At the DFT (PBEsol) level, In6 La1 Mg2 Pr1 Pt2 [Pmm2] shows an average volume per atom of 22.4 Å³ per atom.
According to SevenNet-0+D3(BJ) (machine-learned potential), Mg2 O3 Sr1 [Immm] has an average volume per atom of 12.2 Å³ per atom.
At the PET-OMAD-S (machine-learned potential) level, InGaAl4Sb6 [Cm] shows an average volume per atom of 29.9 Å³ per atom.
According to DFT (r2SCAN), Ag1 Sc1 Sr1 Te3 [P21/m] has an average volume per atom of 30.0 Å³ per atom.
According to PET-MAD-S 1.6 (machine-learned potential), Hg6ZnCd5Se4Te8 [Fmm2] has an average volume per atom of 32.6 Å³ per atom.
At the DFT (r2SCAN) level, Co2 Ge1 La2 Pb3 Si2 [C2] shows an average volume per atom of 21.8 Å³ per atom.
According to DFT (PBEsol), C4 Cr1 Hf2 Ti1 [C2/m] has an average volume per atom of 10.6 Å³ per atom.
According to DFT (PBEsol), Al4 Cu1 Ru1 [P4/nbm] has an average volume per atom of 15.2 Å³ per atom.
At the DFT (PBEsol) level, Bi2 Ga2 Sn1 [I4/mmm] shows an average volume per atom of 25.5 Å³ per atom.
At the rigid-ion Morse (force field) level, Ba1 Ca1 O6 Ti2 [P4mm] (remark: doubtful) shows an average volume per atom of 12.1 Å³ per atom.
According to r2SCAN+D3(BJ)-ATM+SOC, Ir2 Rh1 Sc4 [R-3m] has an average volume per atom of 18.4 Å³ per atom.
According to DFT (PBEsol), TbTaO4 [C2/c] has an average volume per atom of 12.3 Å³ per atom.